Simulation summary

DFT (PBE) gives the (11-20) surface of CoCu in P-6m2 (8.6 Å film) a density of states within about 0.2 eV of the Fermi level of 0.999 states/eV per atom and a largest spin moment on one atom of 1.794 μB.
DFT (PBE) gives the (1 0 0) facet of LaRh2As2 in P4/nmm, No. 129 (6.5 Å film) a mean distance to the nearest neighbour of 2.589 Å, a distance between the film's outermost nuclei of 4.878 Å and a shortest distance between two atoms of 2.400 Å.
BKS (force field) predicts that the (0001) facet of low quartz (SiO2) (5.5 Å film) has a surface energy of 3.59 J/m². Experiment gives SiO2 (quartz, P3121) a mean surface energy of 0.78 J/m² (powder).
PET-OMat-S (machine-learned potential) gives the (1 0 0) facet of PdNiGeSi in Pmn21, No. 31 (5.0 Å film) a surface energy of 1.14 J/m².
PET-OMAD-S (machine-learned potential) predicts that Mg3ZnSi4N8 in P1, No. 1 has a bulk modulus of 178 GPa.
r2SCAN meta-GGA gives MgZn3S3Se in Pm, No. 6 a mean distance from Zn to its 4 nearest neighbours of 2.373 Å and a mean distance from Mg to its 4 nearest neighbours of 2.453 Å.
DFT (PBEsol) predicts that a neutral In monovacancy (VIn) in Ag6InSn in P4/mmm, No. 123 (32-atom cell) has a density of states within about 0.4 eV of the Fermi level of 0.314 states/eV per atom.
DFT (PBEsol) predicts that the (11-20) surface of Ti2CO in R-3m (4.5 Å film) has a density of states within about 0.2 eV of the Fermi level of 0.474 states/eV per atom.
DFT (PBEsol) predicts that the (1 0 0) facet of PbSn3O8 in Cmmm, No. 65 (10.2 Å film) has an ionization potential of 7.29 eV.
DFT (PBE) predicts that the (1 1 0) facet of RuGe in Pm-3m, No. 221 (8.6 Å film) has a work function of 4.76 eV.
DFT (PBE) predicts that the (11-20) surface of NiAs-type CrSb in P63/mmc (8.0 Å film) has a net moment of 1.51 μB per atom.
DFT (PBEsol) gives N substituting for S in CdZnSSe in Pmm2 (1 in 8) (remark: doubtful) a substitution energy of 3.13 eV.